When monoclinic As₄Se₃Te₃ [Cm] is calculated with GW (G₀W₀@r²SCAN), the calculated lowest direct bandgap is 0.713 eV.

We ran HSE06 hybrid DFT on orthorhombic BiCo₂Mn [Immm] and found that its net magnetization is 1.71 μB per atom.

When tetragonal ZnCd₂MgS₄ [P-42m] is calculated with HSE06 hybrid DFT (remark: doubtful: it includes the strain energy of another functional's geometry), the energy relative to the composition-weighted average of Mg₃ZnS₄ and Cd₃ZnS₄ in their P-43m forms is 0.483 meV per atom.

When Be2Zn3Se4Te [R3m] (-3% biaxial strain in the (11-20) plane) is calculated with GGA-PBEsol, the E(ε) − E(0) is 16.18 meV per atom and the avg. in-plane stress (+ = tension) is -4.134 GPa.